DFT results

Task: estimate the HSE result for a neutral vacant Al site (next to 8 Al, 2 Mo and 2 Ta) in TaNbMoAl9 [Fmm2, orthorhombic] (pure-element reservoirs, 36-atom supercell) (remark: doubtful: it includes the strain energy of another functional's geometry).
Answer: ΔE_f 1.15 eV

Q: What does r2SCAN+rVV10 give for W substituting for In in rock-salt InP [Fm-3m] (1 in 16) (remark: doubtful: it includes the strain energy of another functional's geometry)?
A: The substitution energy is 0.78 eV.

Task: estimate the BEEF-vdW result for Hg substituting for Ga in Hf2Zn2Ga [P4/mbm, tetragonal] (on 1 of 6 sublattice sites).
Answer: density of states N(E) averaged over approximately E_F ± 0.4 eV 0.473 states/eV per atom

Q: What does GGA-PBEsol give for RaPo [Fm-3m, cubic]?
A: The harmonic mean of the directional hole effective masses is 0.268 m_e, the G_VRH is 14.41 GPa, the Hill-averaged Young's modulus is 36.74 GPa, the elastic stiffness c11 is 66.82 GPa and the elastic stiffness c12 is 7.36 GPa.

Task: estimate the r²SCAN result for the Sr2Pb (001) surface [Pnma, orthorhombic] (slab thickness = 10.1 Å).
Answer: EA 2.44 eV

Q: What does r2SCAN-L give for Sn substituting for Ta (3-fold site) in Ba5Ta4O15 [P-3m1, trigonal] (on 1 of 4 sublattice sites)?
A: The total magnetization of the cell is 1 μB and the maximum site-projected spin moment is 0.284 μB.

Task: estimate the r²SCAN result for a neutral vacant Pt site (site 3 of 4) in Pt9ZnSn2 [P4/mmm, tetragonal] (pure-element reservoirs, 24-atom supercell).
Answer: ΔE_f 0.97 eV

Task: estimate the WC result for tetragonal NaBH4 [P42/nmc, tetragonal].
Answer: computed bandgap energy 6.15 eV

Q: What does MACE-MPA-0 (machine-learned potential) give for the Ca2NCl (11-20) surface [P63/mmc, hexagonal] (slab thickness = 3.6 Å)?
A: The specific surface energy is 0.67 J/m2.

Q: What does mBEEF give for a neutral vacant Mo site (next to 2 S, 2 Se and 2 Te) in a sheet of Mo2SSe2Te (36-atom supercell) (remark: doubtful)?
A: The electron work function is 4.90 eV.

Q: What does BLYP+D3 give for Bi3SbSe2Te4 [Pm, monoclinic] (remark: doubtful: it includes the strain energy of another functional's geometry)?
A: The formation energy is -0.25 eV per atom.

Task: estimate the r²SCAN result for the MgInBr3 (010) surface [Pnma, orthorhombic] (slab thickness = 7.8 Å).
Answer: EA 2.88 eV

Task: estimate the mBEEF result for the TaNbWSi6 (110) surface [Fmm2, orthorhombic] (slab thickness = 8.0 Å).
Answer: electron work function 4.89 eV

Q: What does GGA-PBEsol give for In substituting for Zn in Ti5PtZn2 [C2/m] (1 in 8)?
A: The lattice parameter a is 5.284 angstrom, the lattice constant b is 5.593 angstrom, the lattice constant c is 8.790 angstrom, the mean dopant–neighbour distance over the 12 closest atoms is 2.832 angstrom and the ΔV_atom/V_atom is 1.738 %.

Q: What does mBEEF give for the SrAgVTe3 (100) surface [P21/m, monoclinic] (slab thickness = 7.6 Å) (remark: doubtful: it includes the strain energy of another functional's geometry)?
A: The specific surface energy is 0.38 J/m2.

Q: What does r²SCAN give for Se substituting for Ni in 2H-BaNiO3 [P63/mmc] (1 in 6)?
A: The lattice parameter a is 5.665 angstrom, the lattice constant c is 4.870 angstrom, the mean dopant–neighbour distance over the 6 closest atoms is 1.809 angstrom and the ΔV_atom/V_atom is 2.637 %.